Compound; Symmetry; System; Theory; Remark; Result
MgHfO3 (magnesium hafnate); Pnma; -; MACE-MPA-0 (machine-learned potential); without LO-TO splitting; top zone-centre optical mode 747 cm⁻¹
W3Ag; P2/m; -; EAM (force field); -; bulk modulus 249 GPa
ordered Zr0.5Ti1.5VN3; Pmm2; +1.6% (001) biaxial strain, out-of-plane dimension fixed; GFN1-xTB (tight binding); -; "elastic strain energy 9.040 meV/atom; direction-averaged in-plane stress σ_ip (positive for tension) 8.688 GPa"
ordered GaSb0.75P0.25; P-43m; at the lattice parameters of In4Sb3P; HSE06; -; calculated E_gap 0.0 eV
rock-salt rubidium iodide; Fm-3m; -; PBE+SOC; -; hole effective mass (harmonic mean over directions) 1.036 m0
Au2AgIn; Pmm2; -; PET-OMat-S (machine-learned potential); -; formation energy from the elements -0.1 eV per atom
HfZr2S6; P-3m1; -; MACE-MPA-0 (machine-learned potential); -; "single-crystal elastic constant C44 28.64 GPa; ν_H 0.220; polycrystalline longitudinal elastic wave velocity v_l 5.424 km/s; transverse wave speed c_T in a polycrystalline solid 3.252 km/s; Θ_D (elastic) 405.6 K"
ScBi2FeO6; R3; -; PET-OMat-S (machine-learned potential); -; bulk modulus 103 GPa
W3VSi8; P2/m; -; PET-OMAD-S (machine-learned potential); -; bulk modulus 206 GPa
InGaAlAs3; P3m1; -; GGA-PBEsol; -; atomic volume 25 A^3/atom
CrVS4; P2/m; -3% biaxial strain in the (001) plane; PBE+D3(BJ); doubtful; "N(E) within ~0.4 eV of E_F 0.484 states/eV per atom; elastic strain energy 15.00 meV/atom"
LaAsTe3; P21/m; -1.5% strain applied along the [100] axis; GGA-PBE; -; "cell parameter a 5.945 Å; unit cell dimension b 7.312 Å; lattice parameter c 7.313 Å; density 6.403 g/cm³; ⟨d_NN⟩ 2.765 Å; shortest bond length from As to its first coordination sphere 2.646 Å"
Si4Ge3C; P-43m; -1.5% strain applied along the [111] axis; AM05; -; atomic volume 18 A^3/atom
Ti3CrMo2N6; P-6; (0001) biaxial strain, ε = -0.75%; RPBE; -; "N(E) within ~0.4 eV of E_F 0.287 states/eV per atom; spin polarisation of the electronic states near the Fermi level 26.05 %; maximum spin magnetic moment on a single atom 0.608 Bohr magnetons"
Mn2SeSO8; Amm2; ferromagnetic (100) sheets with alternating magnetization; r²SCAN; -; "density 3.853 g/cm³; ⟨d_NN⟩ 1.650 Å"
BaMgOS; Cmcm; -; GGA-PBEsol; -; static dielectric constant κ 20